With a photodiode's simulation (drift-diffusion, with HSE06's gap and carriers and r²SCAN's spectrum), we obtain for ScInS2 (space group P63/mmc) a QE at 850 nm of 0.00 %.
Calculations on orthorhombic In₇Sb₃Te₆ (space group F222) (wavelength: 850, thickness: 800, diameter: 10, bias: 2.8, gap: HSE06, bands: hse06) with a photodiode's simulation (drift-diffusion, with HSE06's gap and carriers and r²SCAN's spectrum) yield a QE at 850 nm of 96 % and a saturation photocurrent density of 14556.4 A/cm².